When YMn₂B₂ [I4/mmm] is calculated with DFT-r2SCAN, the calculated band gap is 0.0 eV.
We ran DFT-r2SCAN on Ba₂Sc₂Te₅ [C2/m] and found that its V/N is 36 A^3/atom.